## tin germanide Sn5Ge7 (space group P3m1, #156), B_Ge (site 1 of 7), site fraction 1/21
PET-OMAD-S (machine-learned potential) results
substitutional energy: 1.46 eV

## gold silver aluminum telluride Au2AgAlTe4 (space group I-42m, #121), Bi_Au, site fraction 1/8
r2SCAN+rVV10 results
remark: doubtful: it includes the strain energy of another functional's geometry
substitutional energy: -0.16 eV

## D022 Pd3In, Pb_In, site fraction 1/8
r2SCAN+SOC results
remark: doubtful: it includes the strain energy of another functional's geometry
substitutional energy: 0.86 eV

## PtNiCu2 (space group I4/mmm), Fe substituting for Ni, 1 in 8
DFT (r2SCAN) results
remark: doubtful: the cells may be in different spin or electronic states, so their differences needn't come from the stated change
substitutional energy: -0.43 eV

## Zr5TiN6 (space group C2/m), Nb substituting for Zr (site 1 of 3), 1 in 15
hybrid DFT (HSE06) results
remark: doubtful: it includes the strain energy of another functional's geometry
substitutional energy: 1.41 eV

## titanium indium nitride Ti3InN (space group R-3m, #166), Ag_Ti, site fraction 1/21
hybrid DFT (HSE06) results
remark: doubtful: it includes the strain energy of another functional's geometry
substitutional energy: 1.92 eV

## Ta3W5 (space group Im-3m), Nb substituting for Ta, 1 in 12
rMS-RPBEl results
remark: doubtful: it includes the strain energy of another functional's geometry
substitutional energy: 0.09 eV

## Nb4SiC2P (space group P-6m2, #187), Sn_Si, site fraction 1/4
PET-OMAD-S (machine-learned potential) results
substitutional energy: 0.74 eV